Compound & Space group & Method & Remark & Result \\
\hline
TaWS2Te2 & P3m1 & rVV10 & - & C33 53.46 GPa; C44 5.73 GPa; VRH Poisson's ratio 0.295 \\
Sr2CaBN3 & P4/mmm & GGA-PBEsol & - & C33 105.9 GPa; C44 10.39 GPa; VRH Poisson's ratio 0.345 \\
Cu2ZrAs2 & P-3m1 & GGA-PBEsol & - & C33 189.9 GPa; C44 18.40 GPa; VRH Poisson's ratio 0.369; aggregate compressional wave velocity VP 4.860 km/s; S-wave velocity of the polycrystalline material 2.216 km/s; Debye characteristic temperature from elastic data 291.1 K \\
Mg2CoZn3 & R-3m & HISS & - & C33 193.2 GPa; C44 57.97 GPa; VRH Poisson's ratio 0.260; aggregate compressional wave velocity VP 5.346 km/s; S-wave velocity of the polycrystalline material 3.046 km/s; Debye characteristic temperature from elastic data 408.7 K \\
tetragonal InCuSn2 & P4/mmm & GGA-PBEsol & - & C33 62.69 GPa; C44 10.40 GPa; VRH Poisson's ratio 0.466 \\
Na2MgHgF6 & R3 & GGA-PBEsol & - & C33 71.93 GPa; C44 22.32 GPa; VRH Poisson's ratio 0.346; aggregate compressional wave velocity VP 4.295 km/s; S-wave velocity of the polycrystalline material 2.083 km/s; Debye characteristic temperature from elastic data 293.3 K \\
hexagonal SnPt2Mg4Ge & P-6m2 & GGA-PBEsol & - & C33 168.6 GPa; C44 40.14 GPa; VRH Poisson's ratio 0.294; aggregate compressional wave velocity VP 4.511 km/s; S-wave velocity of the polycrystalline material 2.437 km/s; Debye characteristic temperature from elastic data 306.1 K \\
Zr3V2Zn & P4/mmm & GGA-PBEsol & not the ground state; doubtful & C33 149.8 GPa; C44 35.88 GPa; VRH Poisson's ratio 0.380; aggregate compressional wave velocity VP 4.884 km/s; S-wave velocity of the polycrystalline material 2.151 km/s; Debye characteristic temperature from elastic data 277.6 K \\
Ta2WB6 & R-3m & GGA-PBEsol & - & C33 415.8 GPa; C44 201.1 GPa; VRH Poisson's ratio 0.258; aggregate compressional wave velocity VP 6.699 km/s; S-wave velocity of the polycrystalline material 3.827 km/s; Debye characteristic temperature from elastic data 610.5 K \\
trigonal PbHf2Ba3O9 & P-3m1 & GGA-PBEsol & - & C33 258.6 GPa; C44 94.36 GPa; VRH Poisson's ratio 0.257; aggregate compressional wave velocity VP 5.667 km/s; S-wave velocity of the polycrystalline material 3.239 km/s; Debye characteristic temperature from elastic data 437.0 K \\
SnGe2Sb2Te6 & R3m & rVV10 & - & C33 37.40 GPa; C44 24.19 GPa; VRH Poisson's ratio 0.269 \\
ZnBi2ZrO6 & R3 & GGA-PBEsol & - & C33 121.6 GPa; C44 27.75 GPa; VRH Poisson's ratio 0.379; aggregate compressional wave velocity VP 4.042 km/s; S-wave velocity of the polycrystalline material 1.785 km/s; Debye characteristic temperature from elastic data 251.7 K \\
trigonal Al8CuRhW2 & P312 & GGA-PBEsol & - & C33 267.9 GPa; C44 87.23 GPa; VRH Poisson's ratio 0.324; aggregate compressional wave velocity VP 5.670 km/s; S-wave velocity of the polycrystalline material 2.893 km/s; Debye characteristic temperature from elastic data 394.6 K \\
tetragonal TiAg2BeSe4 & I-4 & GGA-PBEsol & - & C33 79.30 GPa; C44 12.87 GPa; VRH Poisson's ratio 0.407; aggregate compressional wave velocity VP 3.885 km/s; S-wave velocity of the polycrystalline material 1.535 km/s; Debye characteristic temperature from elastic data 183.4 K \\
tetragonal NbTaAg6S8 & P-4m2 & GGA-PBEsol & - & C33 64.94 GPa; C44 9.25 GPa; VRH Poisson's ratio 0.290; aggregate compressional wave velocity VP 3.231 km/s; S-wave velocity of the polycrystalline material 1.757 km/s; Debye characteristic temperature from elastic data 196.3 K \\
Nb4W2Mo3 & P-3m1 & GGA-PBEsol & - & C33 352.8 GPa; C44 117.0 GPa; VRH Poisson's ratio 0.323; aggregate compressional wave velocity VP 5.672 km/s; S-wave velocity of the polycrystalline material 2.900 km/s; Debye characteristic temperature from elastic data 381.6 K \\
KLiO & P4/nmm & GGA-PBEsol & - & C33 36.58 GPa; C44 27.41 GPa; VRH Poisson's ratio 0.227; aggregate compressional wave velocity VP 5.316 km/s; S-wave velocity of the polycrystalline material 3.159 km/s; Debye characteristic temperature from elastic data 444.7 K \\
MgAg2SiSe4 & I-42m & GGA-PBEsol & - & C33 70.02 GPa; C44 19.78 GPa; VRH Poisson's ratio 0.380; aggregate compressional wave velocity VP 3.932 km/s; S-wave velocity of the polycrystalline material 1.729 km/s; Debye characteristic temperature from elastic data 199.9 K \\
Ca2HgCuP2 & P-6m2 & HSE06 & - & C33 73.52 GPa; C44 19.41 GPa; VRH Poisson's ratio 0.317; aggregate compressional wave velocity VP 4.195 km/s; S-wave velocity of the polycrystalline material 2.173 km/s; Debye characteristic temperature from elastic data 262.2 K \\
tetragonal GeSiS4 & I-4 & LDA & - & C33 52.23 GPa; C44 34.38 GPa; VRH Poisson's ratio 0.241; aggregate compressional wave velocity VP 4.154 km/s; S-wave velocity of the polycrystalline material 2.425 km/s; Debye characteristic temperature from elastic data 288.4 K \\
Ga2Al2P3N & R3m & GGA-PBEsol & - & C33 212.6 GPa; C44 44.03 GPa; VRH Poisson's ratio 0.282; calculated Vickers hardness (empirical relation) 7.542 GPa; aggregate compressional wave velocity VP 6.841 km/s; S-wave velocity of the polycrystalline material 3.767 km/s \\
Sb2AlP2As & P-3m1 & GGA-PBEsol & - & C33 129.3 GPa; C44 61.29 GPa; VRH Poisson's ratio 0.297; aggregate compressional wave velocity VP 5.059 km/s; S-wave velocity of the polycrystalline material 2.718 km/s; Debye characteristic temperature from elastic data 330.8 K \\
trigonal Sc2Ti6O & P-3m1 & GGA-PBEsol & - & C33 203.3 GPa; C44 56.80 GPa; VRH Poisson's ratio 0.285; aggregate compressional wave velocity VP 6.394 km/s; S-wave velocity of the polycrystalline material 3.508 km/s; Debye characteristic temperature from elastic data 457.6 K \\
rhombohedral Sn4PdCo2 & R-3m & GGA-PBEsol & - & C33 188.9 GPa; C44 76.11 GPa; VRH Poisson's ratio 0.316; aggregate compressional wave velocity VP 4.587 km/s; S-wave velocity of the polycrystalline material 2.379 km/s; Debye characteristic temperature from elastic data 299.8 K \\
tetragonal PtZnCa2N & P4/mmm & HSE06 & - & C33 157.0 GPa; C44 45.81 GPa; VRH Poisson's ratio 0.271; aggregate compressional wave velocity VP 4.502 km/s; S-wave velocity of the polycrystalline material 2.525 km/s; Debye characteristic temperature from elastic data 316.8 K \\
Zr3Mn2Pd & P4/mmm & GGA-PBEsol & - & C33 259.3 GPa; C44 25.13 GPa; VRH Poisson's ratio 0.370; aggregate compressional wave velocity VP 5.202 km/s; S-wave velocity of the polycrystalline material 2.360 km/s; Debye characteristic temperature from elastic data 312.1 K \\
tetragonal CrZrN & P4/nmm & GGA-PBEsol & - & C33 449.1 GPa; C44 62.13 GPa; VRH Poisson's ratio 0.305; aggregate compressional wave velocity VP 7.503 km/s; S-wave velocity of the polycrystalline material 3.977 km/s; Debye characteristic temperature from elastic data 579.7 K \\
trigonal Ni2LaMgAs2 & P-3m1 & GGA-PBEsol & - & C33 149.5 GPa; C44 56.99 GPa; VRH Poisson's ratio 0.285; aggregate compressional wave velocity VP 5.160 km/s; S-wave velocity of the polycrystalline material 2.831 km/s; Debye characteristic temperature from elastic data 366.3 K \\
rhombohedral Bi2YLa & R-3m & HSE06 & - & C33 82.64 GPa; C44 44.61 GPa; VRH Poisson's ratio 0.255; aggregate compressional wave velocity VP 3.506 km/s; S-wave velocity of the polycrystalline material 2.011 km/s; Debye characteristic temperature from elastic data 205.6 K \\
tetragonal Al2Ir3Sc & P4/mmm & GGA-PBEsol & - & C33 275.2 GPa; C44 119.0 GPa; direction-averaged Drude plasma frequency 3.566 eV; Drude ħω_p (ab-plane component) 3.870 eV; c-axis Drude plasma frequency 2.860 eV; direction-averaged ρλ 25.67 10⁻¹⁶ Ω m² \\
rhombohedral In5PAsSb3 & R3m & GGA-PBEsol & - & C33 90.64 GPa; C44 20.01 GPa; VRH Poisson's ratio 0.301; calculated Vickers hardness (empirical relation) 3.338 GPa; aggregate compressional wave velocity VP 3.745 km/s; S-wave velocity of the polycrystalline material 2.000 km/s \\
TiVInC & P-6m2 & GGA-PBEsol & - & C33 264.1 GPa; C44 104.3 GPa; VRH Poisson's ratio 0.224; aggregate compressional wave velocity VP 6.314 km/s; S-wave velocity of the polycrystalline material 3.766 km/s; Debye characteristic temperature from elastic data 517.3 K \\